## rutile (TiO<sub>2</sub>), vacant O site, charge +1, spin 1/2, about Cs symmetry, nucleus: O with 3 Ti at 1.87 to 2.00 Å, 2.0 Å from the atom with the most spin
r²SCAN on HSE06 geometries results
remark: the defect's images may have set the spin's place; its structure isn't quite that of the measured centre
local spin population from Voronoi analysis: 0.011 electrons

## amorphous MoO3 with 4.1 OH per nm² (a model of molybdenum's native oxide), reaction O-H* + Hf(NMe2)4 → O-Hf(NMe2)3* + HNMe2 (Hf(NMe2)4 = tetrakis(dimethylamido)hafnium) at a full inhibitor layer of (dimethylamino)trimethylsilane (bound by SiMe3(NMe2) + H* → SiC3H9* + C2H7N; 2.7 per nm²), 1.46 nm² cell
r²SCAN+rVV10 results
remark: not checked against measurements; a surface atom is drawn up, over an unknown barrier; may be too low, as electrons probably enter the slab's coarsely sampled conduction band; one patch of a glass that a learned potential made
reaction energy before product desorption, relative to the separated reactants: -1.73 eV
reaction energy to the fully separated products, referenced to the separated reactants: -0.88 eV

## wurtzite Al0.75Sc0.25N with La on 8.33% of the cation sites, stress-free, one quasi-random Al32Sc12La4N48 cell, uniform polarization reversal through the layered hexagonal structure
DFT (PBEsol) results
remark: not checked against measurements
polarization switching barrier: 138.3 meV per formula unit
energy of the switched state referenced to the as-built state, dopants staying on the same sites: 20.5 meV per formula unit
ferroelectric polarization P<sub>s</sub> along c, half of the total reversal 2P_s: 109.2 μC/cm²

## AlPt [P2<sub>1</sub>3, #198], freestanding (110) thin film (t = 0.34 nm), 6 atomic layers, Al termination on both faces, as-cut d<sub>12</sub> = 0.65 Å to the mixed Al/Pt subsurface layer
PBEsol + non-self-consistent spin-orbit coupling on rescaled r²SCAN geometries results
density of states at the Fermi level: 0.580 states/(eV atom)

## TaNF/ε-TaN(10-11) (N-terminated surface)
rev-vdW-DF2 results
total net Bader charge summed over the adsorbate atoms: 0.08 e
work function shift on adsorption at 1 adsorbate per 1.12 nm²: 0.33 eV
highest harmonic wavenumber of the adsorbate: 682 cm^-1

## beta-Si<sub>3</sub>N<sub>4</sub>, C substitutional on Si, charge +1, Cs symmetry, local vibrational mode: the 2nd highest of 2
HSE06 at r²SCAN's lattice results
harmonic wavenumber: 1230 cm^-1

## a single Co adatom on one layer of pseudomorphic Cu on Ru(0001)
r²SCAN+rVV10 results
remark: not checked against measurements; a lower route may have been missed; the added element's arrangement is assumed
activation barrier for atomic exchange between the adatom and the surface layer: 0.375 eV

## tetragonal (P42/nmc) ZrO2 with Si on 9.38% of the cation sites, stress-free, one quasi-random Zr29Si3O64 cell
DFT (r2SCAN) results
remark: the same calculation in r2SCAN+rVV10 missed its lab check
energy relative to the antipolar Pbca phase: -119.3 meV per formula unit

## As dangling bond (back-bonded to two Ga) near the Al<sub>2</sub>O<sub>3</sub>/As-terminated GaAs(001) interface, 0.7 Å into the GaAs from interface 1, the upper As-terminated (001) face of GaAs against Al2O3, total charge +1, reaction: As-H + H in a bond of the channel → bare As + H2
DFT (r2SCAN) results
remark: one path at one site in one model; the bonds that change differ from those named; an end point may not be fully relaxed; not checked against measurements
energy of the final state with respect to the bare neutral dangling bond, a free H<sub>2</sub> molecule and a hole at the GaAs valence band maximum: -0.65 eV

## Ni3Ga [Pm-3m], coherent twin boundary on (111)
PBEsol on r²SCAN geometries results
remark: not checked against measurements
fault energy per unit area: 17.9 mJ/m²

## cyclo[C(CHCH)CCHCHCH] adsorbed on Rh(211)
optB88-vdW//rev-vdW-DF2 results
remark: the same calculation in rev-vdW-DF2 missed its lab check
formation energy (reference species: CH<sub>4</sub>(g), H<sub>2</sub>(g)): 6.32 eV

## non-crystalline In-Ga oxide of metal composition In:Ga = 3:1, In atom (bonded to 6 O; 3.74 Å from the defect) at interstitial H (charge -1; as a hydroxyl; nearest metals In at 2.6 Å, In at 2.6 Å, In at 2.6 Å, In at 2.8 Å and In at 3.1 Å)
HSE06 on r²SCAN geometries results
remark: such values missed their lab check, which had only other elements; a learned potential made the glass; it may ionize in a larger cell; metals trap two of the electrons, and in HSE06 such forms are almost never as stable as charge +1; includes a lasting rearrangement of the glass
¹¹⁵In quadrupolar coupling constant C_Q: 211 MHz

## gas-phase reaction e + Mo(CO)₂(PF₃) → PF₃⁺ + Mo(CO)₂ + 2e
PBE0-D3(BJ)//ωB97X-D3(BJ) results
remark: not checked against measurements; a ground state's spin is unsure
0 K thermochemical limit for the reaction: 13.67 eV

## reaction Ta(CH3)3Cl2(g) + 3/2 Si2H6(g) → TaSi2(s) + SiCl2(g) + 3 H2(g) + 3 CH4(g)
ωB97M-V with measured sublimation enthalpies and rev-vdW-DF2's formation energy of the solid results
remark: this method missed its lab check
298 K reaction enthalpy: -3.26 eV

## α-quartz SiO<sub>2</sub> [P3<sub>2</sub>21, #154], H interstitial neighboring a Hf substitutional on Si, overall spin moment 0 μB when the defect charge is +1, 1 μB when it is 0
DFT (r2SCAN) results
remark: one charge is never the lowest (negative U); this method missed its lab check
ε(+1/0) − E<sub>v</sub>: 4.78 eV
E<sub>c</sub> − ε(+1/0): 1.83 eV

## rutile SnO2 [P42/mnm], Al on Sn's site next to Nb on Sn's site, charge 0, atom: Nb with 6 O at 1.93 to 2.08 Å, part of the defect
r²SCAN ΔSCF results
remark: such values missed their lab check, which had only other elements
Nb 3d core-level binding energy shift relative to substitutional Nb on the Sn site in charge state +1: -0.45 eV
initial-state Nb 3d binding-energy shift with respect to the Nb_Sn defect with charge +1: -0.49 eV
final-state relaxation contribution to the Nb 3d BE shift (reference: Nb on the Sn sublattice at charge +1): 0.04 eV

## reaction Co(acac)3* + H* → Co(acac)2* + Hacac* on Al/Co-terminated CoAl(110), Hacac: acetylacetone (enol), acac: acetylacetonate
harmonic transition-state theory on optB88-vdW//rev-vdW-DF2 results
remark: the same calculation in rev-vdW-DF2 missed its lab check on barriers; a lower minimum lies just before the saddle; DFT didn't follow the whole path
log10(k<sub>f</sub>/s⁻¹) at 200 °C, per site at unit coverages: -3.5
log10(k<sub>f</sub>/s⁻¹) at 300 °C, per site at unit coverages: -0.6
log10(k<sub>f</sub>/s⁻¹) at 400 °C, per site at unit coverages: 1.5

## amorphous HfO<sub>2</sub> with 6.7 OH/nm², reaction [C2H5O]* + HfCp(NMe2)3 → NMe2* + [C2H5O]Hf(C5H5)(NMe2)2 (HfCp(NMe2)3 = (cyclopentadienyl)tris(dimethylamido)hafnium) at a full inhibitor layer of ethanol (bound by EtOH + OH* → C2H5O* + H2O; 5.9 per nm²), less one molecule per cell,, A = 1.19 nm² per cell
ωB97M-V//r²SCAN+rVV10 results
remark: not checked against measurements; in the adsorbed product the ligand only bridges to the surface; one patch of a glass that a learned potential made
reaction energy before product desorption, relative to the separated reactants: 1.13 eV

## the aqueous oxidation of the Si-H bond of Si(GeH3)F2-H (a cluster model of SiGe) by HO2⁻, 3 further explicit waters, etchant at 1 mol/L, multistep oxidation
B3LYP-D4/C-PCM results
remark: this method missed its lab check
Gibbs free energy increase at 25 °C between the two points that define the ωB97M-V barrier: 52.7 kJ/mol

## bond-breaking step that turns adsorbed Al(C<sub>2</sub>H<sub>5</sub>)F into adsorbed Al(C<sub>2</sub>H<sub>5</sub>) plus fluorine adatom on Al/Rh-terminated RhAl(110)
harmonic transition-state theory on rev-vdW-DF2 results
remark: this method missed its lab check on barriers
log10 of the forward rate constant in s⁻¹ at 200 °C: 4.9
log10 of the forward rate constant in s⁻¹ at 300 °C: 6.3
log10 of the forward rate constant in s⁻¹ at 400 °C: 7.3
log10 of the reverse rate coefficient in s⁻¹ per surface site at 300 °C, for unit coverages of the reacting species: 11.7

## fcc Cu(111)/H/fcc Cu(111) junction with 7.5 H atoms per nm², stack order bottom → top, close-packed atomic rows parallel, both electrodes aligned
RPBE results
remark: the same calculation in r2SCAN missed its lab check; an idealized interface
separation energy per unit area at the weakest plane: 1.49 J/m2

## amorphous In-Ga-Zn oxide (In:Ga:Zn = 1:1:2), O atom (bonded to 2 In, 1 Ga and 1 Zn; 2.32 Å from the defect) at interstitial H (charge -1; as a hydroxyl; nearest metals Ga at 2.3 Å, Zn at 2.4 Å, Zn at 2.5 Å, Zn at 2.5 Å and In at 3.1 Å)
LAK on r²SCAN geometries results
remark: such values missed their lab check; a learned potential made the glass; it may ionize in a larger cell; metals trap two of the electrons, and in HSE06 such forms are almost never as stable as charge +1
¹⁷O quadrupolar coupling constant C_Q: -3.42 MHz

## the gas-phase dissociative electron attachment e⁻ + GeH(OMe) → Ge(OMe) + H⁻
ωB97M-V//ωB97X-D3(BJ) results
remark: not checked against measurements
0 K thermochemical limit for the reaction: 2.14 eV

## gaseous ZrCl4(AsH3)⁻, doublet, anion of: (arsine)tetrachlorozirconium
ωB97X-D3(BJ) results
Zr Hirshfeld charge: 0.28 e
least positive Hirshfeld partial charge among the chlorine atoms: -0.36 e
maximum Cl partial atomic charge (Hirshfeld): -0.32 e
Hirshfeld charge on the arsine ligand: 0.07 e
Hirshfeld N<sub>α</sub> − N<sub>β</sub> for the Zr atom: 0.76
minimum stockholder (Hirshfeld) spin population at an individual Cl atom: 0.03

## amorphous gallium zinc oxide (1:5 Ga:Zn) with one O replaced by N, charge state -1, nitride ion, bond lengths N–Ga 1.83 Å and N–Zn 1.88, 1.96 and 1.99 Å
DFT (r2SCAN) results
remark: a learned potential made the glass
maximum harmonic wavenumber ν̃_max of the defect atoms, host held fixed: 712 cm^-1
Bader effective charge of that N: -1.55 e

## Te-alloyed polar Pca2₁ Hf<sub>0.5</sub>Zr<sub>0.5</sub>O<sub>2</sub> with Te on 6.25% of cation sites, zero stress, single Hf<sub>15</sub>Zr<sub>15</sub>Te<sub>2</sub>O<sub>64</sub> SQS cell, homogeneous polarization switching with polar and spacer layers interchanged
r²SCAN+rVV10 results
remark: not checked against measurements
energy of the switched state referenced to the as-built state, dopants staying on the same sites: 0.0 meV per formula unit
ferroelectric polarization P<sub>s</sub> along c, half of the total reversal 2P_s: 49.7 μC/cm²

## Fe + Ir system (two neutral atoms in free space), lowest electronic state found, relative to the separated-atom limit
scalar-relativistic Hartree-Fock results
remark: not checked against measurements; lacks spin-orbit coupling, which matters here
interaction potential at an internuclear distance of 1 Å: 143.8 eV
interaction potential at an internuclear distance of 1.1 Å: 88.55 eV
interaction potential at an internuclear distance of 1.2 Å: 55.49 eV
interaction potential at an internuclear distance of 1.3 Å: 36.09 eV
interaction potential at an internuclear distance of 1.4 Å: 24.71 eV
interaction potential at an internuclear distance of 1.5 Å: 16.63 eV

## 4H-SiC [P6<sub>3</sub>mc, #186], interstitial C, 4H polytype, charge 0, spin 1, about Cs symmetry, nucleus: Si with 4 C at 1.78 to 1.88 Å, 1.78 Å from the atom with the most spin, mean of 2 alike
PBEsol on HSE06 geometries results
local spin population from Voronoi analysis: 0.053 electrons

## amorphous Al2O3 with 7.2 F per nm², etch step *AlF + HCl(g) → *AlF-Cl + H (on 1 O) (HCl splitting its H-Cl bond), at a site with one Al that starts bonded to F at 1.78, O at 1.80, O at 1.88, O at 1.88 and O at 1.88 Å, 1.11 nm² cell
HSE06-D3(BJ)//r²SCAN+rVV10 results
remark: not checked against measurements; one patch of a glass that a learned potential made; one site of one small amorphous model; the surface is metastable, as it has a lower form
energy of adsorption before reaction (negative = favourable): -0.67 eV

## non-crystalline HfOF<sub>2</sub>, reaction Hf(hfac)4* → Hf vacancy + Hf(hfac)4(g) at a top Hf atom (originally bonded to 6 F), surface area of 1.39 nm² per cell
r²SCAN+rVV10 results
remark: not checked against measurements; a state may be metastable; crowded by its periodic images; one site of one small amorphous model
etch product desorption energy: 2.29 eV

## single Re adatom on a free-standing pristine InSe monolayer
HSE06+rVV10 on r²SCAN+rVV10 geometries results
remark: the same calculation in r2SCAN+rVV10 missed its lab check; may not be converged; a second code binds it more weakly
ΔE<sub>TS</sub> for atom permeation, referenced to the gas-phase atom: -0.37 eV

## TiN(111):NH (one NH in each N site of the next layer to grow), (dimethylamino)trimethylsilane adsorbed, supercell area 0.93 nm², p<sub>gas</sub> = 10 Pa
transition-state theory on optB88-vdW//r²SCAN+rVV10 results
remark: not checked against measurements
log10(θ) at adsorption-desorption equilibrium for the intact molecule, 250 °C, reactions ignored: -6.8